Lanthanum substituting for thorium (LaTh) in Al₂Au₂Th [P4/nmm, no. 129] (25% La doping) was studied in DFT-LDA (remark: doubtful), where its average DOS within approximately ±0.4 eV of the Fermi level equals 0.447 states/eV per atom.
Within r2SCAN meta-GGA, germanium substituting for indium (GeIn) in AuIn₂Sb₃ [Cm, no. 8] (1 out of 10) is found to have an average DOS within approximately ±0.4 eV of the Fermi level of 0.439 states/eV per atom.